At the PBEsol+D3 level, trigonal In₂SeS (space group #156) (remark: doubtful: it includes the strain energy of another functional's geometry) shows a formation energy of -0.5 eV atom⁻¹.

According to rev-vdW-DF2, trigonal Ge₂SbGaTe₅ (space group #156) ((0001) biaxial strain, ε_∥ = -4.5%, ε_⊥ = 0) has an avg. NN distance r_NN of 2.862 angstrom, a minimum first-shell distance around Te of 2.727 angstrom and a largest Te–ligand distance in the first coordination shell of 3.125 angstrom.